r2SCAN+rVV10 run on adsorbate-free Al(111), F atom (bonded to Al of the surface; one of 2 alike) of reacted F2 (split into 2 × F (on Al)), 0.91 nm⁻² coverage (remark: other products may be lower) finished: F(adsorbate)-Al(surface) bond distance = 1.68 Å, height z (z = 0 at the top heavy atom of the adsorbate-free surface) = 2.1 Å